Calculated properties

Compound	Space group	Method	Interband ε2 at 0.5 eV	Interband ε2 at 0.75 eV	Interband ε2 at 1 eV	Interband ε2 at 1.25 eV	Interband ε2 at 1.5 eV	Interband ε2 at 2 eV
BaSb2Sn2	I4/mmm	r2SCAN+rVV10	19	36	20	13	15	20
RuSe2	C2/m	r2SCAN+rVV10	1.8	12	13	13	16	17